DFT results

NdP$_{5}$ (P2$_{1}$/m), (001)-oriented surface, thickness t = 5.2 Å by r²SCAN -> largest local spin magnetic moment μ$_{spin}$ 2.837 μ_B
CsRbMn2Br6 (P-6m2) by r2SCAN+rVV10 (remark: not the ground state) -> conduction-band effective mass 1.31 m₀
Sb2Ga2SSe5 (Cm) by rev-vdW-DF2 -> volume per atom 25 A^3/atom
Fe$_{5}$Ge$_{3}$ (Im$\bar{3}$m) by PBEsol -> near-Fermi-level density of states (DOS, window half-width ≈ 0.4 eV) 0.766 states/eV per atom, degree of spin polarisation around E$_{F}$ 23.29 %, largest local spin magnetic moment μ$_{spin}$ 2.528 μ_B, E$_{MCA}$ (positive: easy axis, negative: easy plane) 0.000 meV atom⁻¹, MAE density (easy axis if positive) 0.000 MJ/m³, orbital part of the moment on the most strongly magnetic element -0.001 μ_B; vs expt.: Fe5Ge3 (B8_2, P63/mmc): ordered moment 1.9 μB (for Fe, 0 K, 2d site); Fe5Ge3 (hexagonal, P63/mmc): magnetic anisotropy constant -0.85 MJ/m³ (77 K, K1)
LaYPt2 (Amm2), Zr substituting for La, 1 in 6 by PBEsol -> substitutional energy 0.3 eV
Zn2VO4 (Imma), Ga substituting for Zn (6-fold site), 1 in 8 by BEEF-vdW -> net magnetic moment of the simulation cell (spin only) 5 μ_B, largest local spin magnetic moment μ$_{spin}$ 1.210 μ_B
Ba$_{2}$Hf$_{3}$O$_{8}$ (C2/m), P$_\text{O}$ center (site 1 of 3), site fraction 1/16 by mBJ -> net magnetic moment of the simulation cell (spin only) 1 μ_B, largest local spin magnetic moment μ$_{spin}$ 0.396 μ_B
Na$_{5}$LiBi$_{2}$O$_{8}$ (Cmmm) by r²SCAN -> volume per atom 13 A^3/atom
Ta$_{3}$Mo$_{5}$ (Im$\bar{3}$m) by HSE06 -> near-Fermi-level density of states (DOS, window half-width ≈ 0.4 eV) 0.475 states/eV per atom
Hf$_{2}$TaNbGe$_{2}$ (Immm) by PBEsol -> calculated band gap 0.0 eV
K2TeBr4I2 (C2/m), (001) surface, 6.4 Å film by vdW-DF-cx -> ionization potential (IP) 6.0 eV
TiNbGaC (P63mc), neutral Ga interstitial, 32-atom cell, from the pure elements by r²SCAN -> formation energy E$_{f}$ 1.3 eV